- IrSnTe4 (C2/m, #12), ε_[001] = +4.5%, uniaxial: DFT (r2SCAN) lattice constant a 13.18 Å, b 4.048 Å, c lattice constant 7.562 Å, ρ_calc 7.831 g/cc, mean nearest-neighbour (NN) spacing 2.740 Å, distance from tin to the closest atom in its first coordination shell 2.993 Å
- BaBe2P2 (P-3m1, #164): PET-OMat-S (machine-learned potential) shear modulus (VRH average) 44.81 GPa, Young's modulus (Voigt–Reuss–Hill average) 109.1 GPa, single-crystal elastic constant C11 120.5 GPa, single-crystal elastic constant C12 16.90 GPa, single-crystal elastic constant C13 37.37 GPa, single-crystal elastic constant C33 170.1 GPa
- LiGaSi2O6 (C222): HSE06+BSE lowest direct exciton binding energy 1.347 eV, lowest optically allowed excitonic transition energy 5.512 eV, refractive index at λ = 589 nm from the Bethe–Salpeter equation 1.655
- ordered Mg0.25Zn0.75S0.5Se0.5 (R3m, #160), ε_[0001] = -1%, uniaxial: DFT (r2SCAN) atomic volume 22 Å³/atom
- ordered ScClI1.5Br0.5 (P1, #1): r2SCAN+rVV10 (remark: doubtful: it includes the strain energy of another functional's geometry) heat of formation -2.0 eV atom⁻¹
- TiRu2P2 (I4/mmm, #139): DFT (r2SCAN) ρ_calc 7.349 g/cc, mean nearest-neighbour (NN) spacing 2.382 Å, lattice constant a 3.930 Å, c lattice constant 9.127 Å, mean bond length between the Ti site and its 16 nearest neighbours 2.997 Å
- Ag2TeI6 (R-3, #148): HSE06+D3 calculated energy band gap 2.3 eV
- ordered MgS0.4Se0.6 (Imm2, #44): DFT (PBEsol) low-frequency dielectric constant 7
- HfZrTiS2Se4 (Cm, #8): optPBE-vdW atomic volume 24 Å³/atom
- Cd3Zn2Sn (P4/mmm, #123): BEEF-vdW D(E) averaged from about 0.4 eV below to about 0.4 eV above E_F 0.383 states/eV per atom
- ordered Hf0.2Ti0.8Se2 (P-3m1, #164), lattice parameters set to HfZr4Se10 values: N12 D(E) averaged from about 0.4 eV below to about 0.4 eV above E_F 0.573 states/eV per atom
- LiHg2AlSe4 (I-4, #82): DFT (PBEsol) B_0 44 GPa
- HfIrAuIn (F-43m, #216), lattice parameters set to HfIrCuIn values: hybrid DFT (HSE06) calculated energy band gap 0.0 eV
- Rb2Ra2S3 (C2/m): DFT (r2SCAN) heat of formation -1.8 eV atom⁻¹
- VFeSb (P63/mmc, #194), ε_[1-100] = +1.5%, uniaxial: HISS D(E) averaged from about 0.2 eV below to about 0.2 eV above E_F 0.354 states/eV per atom
- Sr2CuGa3 (Pmm2, #25): hybrid DFT (HSE06) D(E) averaged from about 0.2 eV below to about 0.2 eV above E_F 0.559 states/eV per atom
- ordered CdSe0.5Te0.5 (P3m1, #156): DFT (PBEsol) lowest zone-center optical phonon frequency (negative if imaginary) 19.01 cm⁻¹, average lattice thermal conductivity at room temperature 3.350 W/m·K, lattice thermal conductivity perpendicular to the c axis at room temperature 3.527 W/m·K, average lattice thermal conductivity of the isotopically pure crystal at room temperature 3.391 W/m·K
- Rb5ClI4 (Immm): DFT-LDA calculated E_g (direct) 3.446 eV
- GaAl5N5P (P3m1, #156), (0001) in-plane biaxial strain of +3%, no out-of-plane cell relaxation: DFT (PBEsol) mean nearest-neighbour (NN) spacing 1.966 Å, distance from phosphorus to the closest atom in its first coordination shell 2.224 Å, distance from phosphorus to the furthest atom in its first coordination sphere 2.428 Å
- n = 2 Ruddlesden–Popper Sr3Ti2O7, -1.6% biaxial strain parallel to (001): MACE-MPA-0 (machine-learned potential) strain energy per atom 6.012 meV atom⁻¹, half-trace of the in-plane stress tensor (compression negative) -4.697 GPa
- MgAgInSn (P3m1), on the lattice of MgPdInSn: SOGGA D(E) averaged from about 0.2 eV below to about 0.2 eV above E_F 0.289 states/eV per atom, Fermi-surface average of v_F 9.182 10⁵ m/s
- K2SO4 (I4/mmm): HISS calculated E_g (direct) 3.655 eV
- Lu2PdAg (P4/mmm, #123), ε_[110] = +1%, uniaxial: DFT (r2SCAN) strain energy per atom 0.665 meV atom⁻¹, σ (uniaxial, tension positive) 1.040 GPa
- Ti2Ge2O7 (C2/m, #12), lattice parameters set to Ti2Si2O7 values: TM D(E) averaged from about 0.4 eV below to about 0.4 eV above E_F 0.294 states/eV per atom, spin polarization near E_F 89.38 %, highest spin magnetic moment among all atomic sites 0.855 Bohr magnetons
- HfMoSi (P-62m, #189): MS2 D(E) averaged from about 0.2 eV below to about 0.2 eV above E_F 0.985 states/eV per atom
- TiNb2CN2 (P-3m1, #164): hybrid DFT (HSE06) single-crystal elastic constant C33 543.4 GPa, single-crystal elastic constant C44 227.3 GPa, Voigt-Reuss-Hill Poisson ratio ν_VRH 0.236, speed of sound (longitudinal, polycrystalline) 8.990 km/s, polycrystalline shear wave velocity 5.286 km/s, Debye temperature derived from elastic moduli 801.0 K
- Ba2IrCu (R3m, #160), (0001) in-plane biaxial strain of +1.5%, no out-of-plane cell relaxation: DFT (r2SCAN) mean nearest-neighbour (NN) spacing 2.913 Å, distance from copper to the closest atom in its first coordination shell 2.572 Å, distance from copper to the furthest atom in its first coordination sphere 2.572 Å
- CaZr2Ni2 (I4/mmm): DFT-LDA D(E) averaged from about 0.2 eV below to about 0.2 eV above E_F 0.570 states/eV per atom
- C3BrN (P21/m, #11): HSE06+D3 (remark: without LO-TO splitting) highest-frequency Γ mode without LO–TO splitting 2390 cm⁻¹
- Mg4SSeTe2 (Cm): SevenNet-0 (machine-learned potential) atomic volume 29 Å³/atom
- MgZn2O3 (I4/mmm, #139), +1.5% biaxial strain parallel to (001): rigid-ion Morse (force field) atomic volume 9 Å³/atom
- YAsV2O8 (I-4m2, #119): rev-vdW-DF2+U reciprocal of the direction-averaged inverse hole effective mass 1.536 m0